Relaxed structures from a DFT study of interstitial Cu at the P core of the 30° Shockley partial in InP (F-43m)

They can include metastable forms and reference structures, such as a clean host or a free molecule. Learned potentials proposed many of the starting structures, and made any amorphous part.

The defect in the perfect supercell (CuIn288P288, charge -1), relaxed in r2SCAN:
577
Lattice="21.7031 -20.4618 0 21.7031 20.4618 0 0 0 16.707" pbc="T T T"
P 21.706 -17.904 0
In 24.118 -17.053 0
P 16.884 -14.489 0
P 24.116 -14.495 0
In 19.296 -13.639 0
In 26.527 -13.646 0.001
P 12.061 -11.079 0
P 19.293 -11.082 0
P 26.523 -11.087 0.001
In 14.472 -10.227 0
In 21.704 -10.231 0
In 28.932 -10.245 0.006
P 14.471 -7.67 0
P 21.703 -7.673 0
P 28.917 -7.683 0.002
In 9.65 -6.818 0
In 16.882 -6.819 0
In 24.111 -6.82 0.002
P 9.65 -4.26 0
P 16.882 -4.261 0
P 24.111 -4.263 0.001
P 38.581 -4.266 0.002
In 4.828 -3.409 0
In 12.061 -3.409 0
In 19.293 -3.409 0.001
In 26.514 -3.403 0.007
P 4.827 -0.851 0
P 12.061 -0.851 0
P 19.295 -0.852 0
P 40.997 -0.852 0
P 26.526 -0.848 0.001
P 33.766 -0.825 0.002
In 0.005 0.001 0
In 7.239 0.001 0
In 14.472 0 0
In 21.704 0.002 0.001
In 28.93 0.014 0.007
In 36.186 0.015 0.006
P 7.238 2.559 0
P 14.473 2.559 0
P 21.707 2.559 0
P 28.94 2.567 0.001
P 36.177 2.568 0.001
In 9.65 3.409 0
In 16.885 3.408 0
In 24.117 3.413 0.001
In 31.351 3.419 0.002
In 38.591 3.417 0.001
P 9.649 5.97 0
P 16.886 5.967 0
P 24.119 5.97 0
P 31.353 5.974 0
In 19.298 6.818 0
In 26.53 6.824 0.001
In 33.764 6.827 0
P 12.063 9.387 0.002
P 19.299 9.377 0
P 26.531 9.381 0
In 14.483 10.217 0.003
In 21.711 10.231 0
In 28.942 10.234 0
P 14.488 12.779 0.018
P 21.71 12.789 0
P 28.942 12.791 0
In 16.902 13.638 0.002
In 24.122 13.643 0
P 24.119 16.2 0
In 31.319 -6.866 0.054
In 33.797 -3.362 0.054
In 20.503 -17.049 2.089
P 20.5 -14.492 2.088
P 27.734 -14.495 2.089
In 15.679 -13.636 2.089
In 22.911 -13.642 2.089
P 15.677 -11.08 2.088
P 22.909 -11.084 2.089
P 30.145 -11.087 2.091
In 10.855 -10.227 2.088
In 18.088 -10.229 2.089
In 25.318 -10.234 2.091
P 10.855 -7.67 2.088
P 18.088 -7.671 2.089
P 25.316 -7.675 2.09
P 32.568 -7.683 2.107
In 13.266 -6.818 2.088
In 20.498 -6.819 2.089
In 27.722 -6.824 2.099
In 34.976 -6.824 2.096
P 6.033 -4.261 2.088
P 13.266 -4.261 2.088
P 20.498 -4.262 2.089
P 27.737 -4.266 2.082
P 34.983 -4.268 2.108
In 8.444 -3.409 2.088
In 15.677 -3.409 2.089
In 22.907 -3.408 2.091
In 30.139 -3.403 2.102
In 37.395 -3.402 2.096
P 1.209 -0.852 2.088
P 8.444 -0.851 2.088
P 15.678 -0.851 2.088
P 22.911 -0.851 2.089
P 30.152 -0.851 2.082
P 37.384 -0.848 2.091
In 3.622 0 2.088
In 10.855 0 2.088
In 18.089 0 2.089
In 25.319 0.004 2.092
In 32.558 0.016 2.099
In 39.798 0.005 2.09
P 3.62 2.558 2.088
P 10.855 2.559 2.088
P 18.09 2.558 2.089
P 25.324 2.56 2.089
P 32.558 2.568 2.09
P 39.793 2.561 2.089
In 6.032 3.408 2.089
In 13.267 3.41 2.087
In 20.501 3.41 2.089
In 27.733 3.416 2.092
In 34.971 3.419 2.091
P 13.267 5.97 2.086
P 20.503 5.968 2.089
P 27.736 5.972 2.089
P 34.97 5.974 2.089
In 8.442 6.814 2.09
In 15.681 6.815 2.089
In 22.914 6.821 2.089
In 30.146 6.826 2.089
P 15.684 9.374 2.092
P 22.915 9.379 2.089
P 30.147 9.382 2.088
In 10.853 10.217 2.096
In 18.096 10.228 2.089
In 25.326 10.233 2.089
P 18.097 12.787 2.091
P 25.326 12.79 2.088
In 20.509 13.642 2.089
In 27.737 13.644 2.088
P 20.5 16.199 2.087
In 22.914 17.053 2.087
P 21.707 -17.903 4.177
In 24.119 -17.051 4.177
P 16.884 -14.49 4.177
P 24.117 -14.494 4.177
In 19.295 -13.639 4.177
In 26.528 -13.644 4.177
P 12.061 -11.079 4.177
P 19.293 -11.082 4.177
P 26.526 -11.085 4.177
In 14.472 -10.227 4.177
In 21.704 -10.23 4.177
In 28.936 -10.236 4.18
P 14.471 -7.67 4.177
P 21.703 -7.673 4.177
P 28.939 -7.676 4.179
In 9.65 -6.818 4.177
In 16.882 -6.818 4.177
In 24.112 -6.82 4.179
In 31.346 -6.824 4.187
P 9.649 -4.261 4.177
P 16.883 -4.261 4.177
P 24.12 -4.263 4.176
P 31.359 -4.266 4.175
P 38.594 -4.263 4.18
In 4.828 -3.409 4.176
In 12.06 -3.409 4.177
In 19.294 -3.409 4.178
In 26.529 -3.408 4.177
In 33.767 -3.401 4.187
P 4.827 -0.852 4.176
P 12.061 -0.851 4.177
P 19.295 -0.852 4.177
P 26.531 -0.852 4.176
P 41.001 -0.851 4.177
P 33.767 -0.847 4.179
In 0.007 0.002 4.177
In 7.238 0 4.177
In 14.472 0 4.176
In 21.705 0.001 4.178
In 28.94 0.001 4.177
In 36.18 0.008 4.18
P 7.238 2.558 4.177
P 14.472 2.559 4.176
P 21.707 2.558 4.177
P 28.943 2.558 4.176
P 36.177 2.563 4.177
In 9.649 3.407 4.177
In 16.884 3.408 4.177
In 24.117 3.412 4.178
In 31.351 3.419 4.179
In 38.589 3.415 4.177
P 9.65 5.966 4.177
P 16.886 5.967 4.177
P 24.119 5.969 4.177
P 31.352 5.974 4.177
In 12.062 6.814 4.177
In 19.298 6.819 4.177
In 26.53 6.823 4.178
In 33.764 6.826 4.177
P 12.065 9.374 4.18
P 19.299 9.377 4.177
P 26.531 9.38 4.177
In 14.476 10.226 4.178
In 21.711 10.231 4.177
In 28.942 10.235 4.177
P 14.478 12.786 4.179
P 21.711 12.789 4.177
P 28.942 12.791 4.177
In 16.891 13.641 4.178
In 24.122 13.643 4.177
P 24.119 16.2 4.176
In 19.303 17.055 4.178
In 20.503 -17.049 6.265
P 20.5 -14.492 6.265
P 27.734 -14.495 6.265
In 15.678 -13.637 6.265
In 22.912 -13.641 6.265
P 15.677 -11.08 6.265
P 22.91 -11.083 6.265
P 30.146 -11.086 6.265
In 10.855 -10.227 6.265
In 18.088 -10.228 6.265
In 25.32 -10.233 6.265
P 10.855 -7.67 6.265
P 18.087 -7.671 6.265
P 25.321 -7.674 6.265
P 32.563 -7.677 6.264
In 13.266 -6.818 6.265
In 20.497 -6.819 6.265
In 27.729 -6.821 6.265
In 34.973 -6.822 6.265
P 6.032 -4.261 6.265
P 13.266 -4.261 6.265
P 20.502 -4.261 6.265
P 27.737 -4.264 6.265
P 34.976 -4.264 6.264
In 8.444 -3.409 6.265
In 15.677 -3.408 6.265
In 22.913 -3.409 6.266
In 30.145 -3.408 6.266
In 37.388 -3.405 6.265
P 1.211 -0.851 6.265
P 8.444 -0.851 6.265
P 15.677 -0.851 6.265
P 22.914 -0.852 6.266
P 30.149 -0.852 6.266
P 37.385 -0.849 6.265
In 3.623 0.001 6.265
In 10.855 -0.001 6.265
In 18.089 0 6.265
In 25.323 0.001 6.266
In 32.558 0.009 6.265
In 39.798 0.005 6.265
P 3.621 2.558 6.265
P 10.855 2.558 6.265
P 18.09 2.558 6.265
P 25.325 2.558 6.265
P 32.559 2.563 6.265
P 39.794 2.561 6.265
In 6.032 3.409 6.265
In 13.267 3.407 6.265
In 20.501 3.41 6.265
In 27.736 3.411 6.266
In 34.971 3.417 6.265
P 13.269 5.966 6.265
P 20.503 5.968 6.265
P 27.737 5.968 6.265
P 34.97 5.973 6.265
In 8.442 6.816 6.265
In 15.68 6.817 6.265
In 22.914 6.822 6.265
In 30.146 6.826 6.265
P 15.682 9.376 6.265
P 22.915 9.379 6.265
P 30.147 9.382 6.265
In 10.854 10.224 6.265
In 18.094 10.229 6.265
In 25.326 10.233 6.265
P 18.094 12.788 6.264
P 25.326 12.79 6.265
In 20.507 13.642 6.265
In 27.737 13.644 6.265
P 20.506 16.2 6.265
In 22.917 17.053 6.265
In 31.346 -6.825 8.342
P 38.594 -4.263 8.349
In 33.767 -3.401 8.342
P 12.065 9.373 8.35
P 14.479 12.786 8.35
P 21.707 -17.903 8.353
In 24.119 -17.051 8.354
P 16.884 -14.49 8.353
P 24.117 -14.494 8.354
In 19.295 -13.639 8.353
In 26.528 -13.644 8.353
P 12.061 -11.079 8.353
P 19.293 -11.082 8.354
P 26.527 -11.085 8.353
In 14.472 -10.227 8.354
In 21.704 -10.23 8.353
In 28.936 -10.237 8.351
P 14.471 -7.67 8.354
P 21.703 -7.673 8.353
P 28.939 -7.676 8.351
In 9.65 -6.818 8.354
In 16.882 -6.818 8.354
In 24.112 -6.82 8.352
P 9.649 -4.261 8.354
P 16.883 -4.261 8.353
P 24.12 -4.263 8.355
P 31.36 -4.267 8.357
In 4.828 -3.409 8.354
In 12.06 -3.409 8.354
In 19.294 -3.409 8.352
In 26.53 -3.408 8.353
P 4.827 -0.851 8.354
P 12.061 -0.851 8.354
P 19.295 -0.852 8.353
P 26.531 -0.852 8.355
P 41.001 -0.851 8.353
P 33.767 -0.847 8.351
In 0.008 0.002 8.353
In 7.238 0 8.354
In 14.472 0 8.354
In 21.705 0.001 8.353
In 28.94 0.001 8.354
In 36.18 0.008 8.35
P 7.238 2.558 8.354
P 14.472 2.559 8.354
P 21.707 2.558 8.353
P 28.943 2.557 8.355
P 36.177 2.563 8.353
In 9.649 3.407 8.353
In 16.884 3.408 8.353
In 24.117 3.412 8.352
In 31.351 3.419 8.352
In 38.59 3.416 8.353
P 9.65 5.966 8.353
P 16.886 5.966 8.352
P 24.12 5.969 8.353
P 31.352 5.974 8.353
In 12.062 6.814 8.352
In 19.298 6.819 8.353
In 26.53 6.823 8.352
In 33.764 6.826 8.353
P 19.299 9.377 8.352
P 26.531 9.38 8.353
In 14.476 10.226 8.351
In 21.711 10.231 8.353
In 28.942 10.235 8.354
P 21.711 12.789 8.352
P 28.942 12.791 8.354
In 16.891 13.641 8.351
In 24.122 13.643 8.353
P 24.119 16.2 8.354
In 19.304 17.055 8.352
In 20.503 -17.049 10.441
P 20.5 -14.492 10.442
P 27.734 -14.495 10.442
In 15.679 -13.636 10.441
In 22.911 -13.642 10.441
P 15.677 -11.08 10.442
P 22.909 -11.084 10.442
P 30.145 -11.087 10.439
In 10.855 -10.227 10.442
In 18.088 -10.229 10.442
In 25.319 -10.234 10.44
P 10.855 -7.67 10.442
P 18.088 -7.671 10.442
P 25.316 -7.675 10.441
P 32.569 -7.684 10.42
In 13.266 -6.818 10.442
In 20.498 -6.819 10.442
In 27.723 -6.825 10.431
In 34.977 -6.825 10.433
P 6.033 -4.261 10.442
P 13.266 -4.261 10.442
P 20.499 -4.262 10.441
P 27.736 -4.267 10.45
P 34.985 -4.268 10.42
In 8.444 -3.409 10.442
In 15.677 -3.409 10.442
In 22.907 -3.408 10.439
In 30.138 -3.403 10.429
In 37.397 -3.402 10.433
P 1.209 -0.852 10.442
P 8.444 -0.851 10.442
P 15.678 -0.851 10.442
P 22.911 -0.851 10.442
P 37.385 -0.848 10.439
In 3.622 0 10.442
In 10.855 0 10.442
In 18.089 0 10.442
In 25.319 0.005 10.44
In 32.559 0.016 10.431
In 39.799 0.006 10.44
P 3.62 2.558 10.442
P 10.855 2.559 10.442
P 18.09 2.558 10.442
P 25.324 2.56 10.442
P 32.559 2.568 10.441
P 39.794 2.561 10.441
In 6.032 3.408 10.442
In 13.266 3.41 10.443
In 20.501 3.41 10.441
In 27.733 3.416 10.439
In 34.972 3.419 10.44
P 13.267 5.97 10.443
P 20.503 5.968 10.441
P 27.736 5.972 10.441
P 34.97 5.974 10.442
In 8.442 6.814 10.44
In 15.681 6.815 10.441
In 22.914 6.821 10.441
In 30.146 6.826 10.441
P 15.684 9.374 10.438
P 22.915 9.379 10.441
P 30.147 9.382 10.442
In 10.854 10.215 10.433
In 18.096 10.227 10.441
In 25.326 10.233 10.441
P 18.097 12.786 10.437
P 25.326 12.79 10.441
In 20.509 13.642 10.441
In 27.737 13.644 10.442
P 20.501 16.199 10.443
In 22.914 17.053 10.443
P 30.152 -0.851 10.45
P 21.705 -17.904 12.53
In 24.118 -17.053 12.53
P 16.884 -14.489 12.53
P 24.115 -14.495 12.53
In 19.296 -13.639 12.53
In 26.526 -13.646 12.53
P 12.061 -11.079 12.53
P 19.293 -11.082 12.53
P 26.523 -11.087 12.53
In 14.472 -10.227 12.53
In 21.704 -10.231 12.53
In 28.933 -10.245 12.525
P 14.471 -7.67 12.53
P 21.703 -7.673 12.53
P 28.917 -7.683 12.528
In 31.319 -6.867 12.473
In 9.65 -6.818 12.53
In 16.882 -6.818 12.53
In 24.111 -6.82 12.529
P 9.65 -4.261 12.53
P 16.883 -4.261 12.53
P 24.111 -4.263 12.53
P 38.581 -4.267 12.528
In 4.828 -3.409 12.531
In 12.061 -3.409 12.53
In 19.293 -3.409 12.53
In 26.513 -3.403 12.526
In 33.798 -3.361 12.472
P 4.827 -0.851 12.53
P 12.061 -0.851 12.53
P 19.294 -0.852 12.53
P 40.997 -0.852 12.53
P 26.526 -0.848 12.531
P 33.766 -0.824 12.528
In 0.005 0.001 12.531
In 7.239 0.001 12.53
In 14.472 0 12.53
In 21.704 0.002 12.53
In 28.93 0.015 12.525
In 36.187 0.015 12.524
P 7.238 2.559 12.53
P 14.473 2.559 12.53
P 21.707 2.559 12.53
P 28.94 2.567 12.53
P 36.177 2.567 12.53
In 9.65 3.409 12.531
In 16.885 3.408 12.53
In 24.116 3.413 12.53
In 31.351 3.419 12.529
In 38.591 3.417 12.53
P 9.65 5.97 12.53
P 16.887 5.967 12.53
P 24.119 5.97 12.53
P 31.353 5.974 12.53
In 12.061 6.819 12.531
In 19.298 6.818 12.53
In 26.53 6.824 12.53
In 33.764 6.827 12.53
P 12.064 9.386 12.528
P 19.3 9.377 12.529
P 26.531 9.381 12.53
In 14.483 10.216 12.527
In 21.711 10.231 12.53
In 28.942 10.234 12.53
P 14.489 12.778 12.51
P 21.71 12.789 12.53
P 28.942 12.791 12.53
In 16.903 13.637 12.526
In 24.122 13.643 12.53
P 24.119 16.2 12.531
In 19.298 17.054 12.532
P 31.374 -4.277 12.566
In 20.501 -17.051 14.619
P 20.499 -14.494 14.619
P 27.736 -14.491 14.619
In 15.679 -13.636 14.619
In 22.91 -13.643 14.619
P 15.677 -11.08 14.619
P 22.909 -11.084 14.619
P 30.143 -11.075 14.619
In 10.855 -10.227 14.619
In 18.088 -10.229 14.619
In 25.318 -10.235 14.619
P 10.855 -7.67 14.619
P 18.087 -7.671 14.619
P 25.316 -7.675 14.619
P 32.559 -7.628 14.617
In 35.037 -6.867 14.617
In 13.266 -6.818 14.619
In 20.497 -6.819 14.619
In 27.722 -6.824 14.619
Cu 32.562 -5.115 14.617
P 6.033 -4.261 14.619
P 13.266 -4.261 14.619
P 20.498 -4.262 14.619
P 27.71 -4.268 14.619
P 34.929 -4.277 14.617
In 8.444 -3.409 14.619
In 15.677 -3.409 14.619
In 22.906 -3.407 14.619
In 30.081 -3.362 14.618
In 37.398 -3.403 14.618
P 1.21 -0.851 14.619
P 8.444 -0.851 14.619
P 15.678 -0.851 14.619
P 22.91 -0.851 14.619
P 37.373 -0.85 14.619
P 30.144 -0.825 14.619
In 3.622 0.001 14.619
In 10.855 0 14.619
In 18.089 0 14.619
In 25.317 0.006 14.619
In 32.558 0.016 14.619
In 39.795 0.001 14.619
P 3.621 2.559 14.619
P 10.856 2.559 14.619
P 18.091 2.558 14.619
P 25.323 2.561 14.619
P 32.558 2.568 14.619
P 39.79 2.558 14.619
In 6.033 3.411 14.619
In 13.267 3.409 14.619
In 20.501 3.41 14.619
In 27.732 3.417 14.619
In 34.972 3.419 14.619
P 13.268 5.97 14.618
P 20.503 5.968 14.618
P 27.735 5.973 14.619
P 34.97 5.974 14.619
In 8.445 6.819 14.619
In 15.682 6.814 14.618
In 22.914 6.821 14.619
In 30.146 6.826 14.619
P 15.684 9.375 14.618
P 22.915 9.379 14.618
P 30.147 9.382 14.619
In 10.855 10.215 14.619
In 18.098 10.226 14.618
In 25.326 10.233 14.619
P 18.096 12.786 14.618
P 25.326 12.79 14.618
In 20.509 13.641 14.618
In 27.737 13.644 14.619
P 20.501 16.199 14.618
In 22.915 17.053 14.618
P 31.373 -4.276 16.671
In 12.06 6.819 16.705
In 19.298 17.054 16.705
